DFT results

Compound  Symmetry  Theory  Result
cerussite (PbCO3)  Pnma  r2SCAN  Pb 6s orbital occupancy per atom 1.9; lead 6s band centre (filled states only, valence band top at zero) -5.01 eV; Pb 6p orbital occupancy per atom 0.8; lead 6p band centre (filled states only, valence band top at zero) -3.71 eV; C 2p orbital occupancy per atom 1.4; carbon 2p band centre (filled states only, valence band top at zero) -5.90 eV
LaMgPd2Si2  P-3m1, No. 164  r2SCAN  width of the hyperbolic region 0.00 eV; average imaginary part of the interband relative permittivity (800–2500 nm) 24
CaPd7Te2  I4/mmm, No. 139  r2SCAN  calculated band gap with SOC 0.00 eV
TlOsF6  R-3m, No. 166  r²SCAN shifted to the HSE06 gap  n(0) 1.68; clamped-ion dielectric permittivity ε(∞) 2.84; n(589 nm) 1.71; double refraction at long wavelengths 0.011; 589 nm birefringence 0.012; Abbe coefficient 31
NdAuAs2  Pnma, No. 62  r2SCAN  modulus of elasticity in shear 39.4 GPa; Young's modulus of elasticity 100 GPa; Poisson coefficient 0.27; theoretical density 9.29 g/cc; bulk modulus 69.2 GPa; elastic anisotropy (universal index) 0.43
AgZn4  Immm, No. 71  r2SCAN  interband imaginary permittivity ε″ at 0.5 eV 104; interband imaginary permittivity ε″ at 0.75 eV 75; interband imaginary permittivity ε″ at 1 eV 40; interband imaginary permittivity ε″ at 1.25 eV 34; interband imaginary permittivity ε″ at 1.5 eV 29; interband imaginary permittivity ε″ at 2 eV 15
BaCa2Pt2  Cmc2_1, No. 36  r2SCAN  C11 61.8 GPa; C12 35.8 GPa; C13 37.1 GPa; C22 72.9 GPa; C23 39.7 GPa; C33 68.8 GPa
SrMgF4  Cmcm, No. 63  r2SCAN  me* along b 0.54 mₑ; c-axis electron effective mass 0.61 mₑ; conduction-band effective mass along a 0.63 mₑ
Zr3Ni2In3  P-62m, No. 189  r2SCAN  modulus of elasticity in shear 55.6 GPa; Young's modulus of elasticity 144 GPa; Poisson coefficient 0.30; theoretical density 8.00 g/cc; bulk modulus 119 GPa; elastic anisotropy (universal index) 0.45
Zr8CuAl2  P4/mmm, No. 123  r2SCAN  V/N 21.1 A^3/atom
Mg30CdZnO32  P4/mmm  r²SCAN shifted to the HSE06 gap  direct absorption onset at α = 1 μm⁻¹ 6.11 eV; calculated absorption onset relative to the band gap 0.80 eV; direct absorption onset at α = 10 μm⁻¹ 6.59 eV; direct contribution to the absorption coefficient at 589 nm 0.00 per μm; ideal solar cell efficiency for a 0.5 μm thick absorber with direct absorption only 0.0 %
YCuZn  Pnma  r2SCAN  avg. Bader vol. (Y) 16.2 Å3; avg. Bader vol. (Cu) 20.0 Å3; avg. Bader vol. (Zn) 19.4 Å3